Calculated properties

At the B2GP-PLYP-D3(BJ)//ωB97X-D3(BJ) level, the gas-phase dissociation EtCOMe → CH3CH2CO + CH3 (parent molecule: 2-butanone) (remark: not checked against measurements) shows a bond dissociation energy at 0 K of 3.46 eV.